| Compound | Symmetry | Method | Result |
|---|---|---|---|
| KBiIn2Cl6 | R3 | r²SCAN+rVV10 shifted to the HSE06 gap | ordinary refractive index at 589 nm 2.08; refractive index n_c at 589 nm 2.07 |
| Pb3TeO4I2 | Amm2 | r²SCAN shifted to the HSE06 gap | n (E ∥ a, λ = 589 nm) 2.65; b-axis refractive index at 589 nm 2.64; refractive index n_c at 589 nm 2.49 |